formula  space group  method  computed minimum direct band gap (G0W0+SOC) [eV]  lowest direct bandgap relative to the fundamental bandgap (one-shot GW with spin-orbit interaction) [eV]
BiIn₂GaS₆  P2₁/m, #11  G₀W₀@r2SCAN (with r2SCAN's spin-orbit coupling added)  2.64  0.05
Ga₂Te₅  I4/m, #87  G₀W₀@r2SCAN (with r2SCAN's spin-orbit coupling added)  1.60  0.03
LiSbF4  P213  G₀W₀@r2SCAN (with r2SCAN's spin-orbit coupling added)  8.60  0.07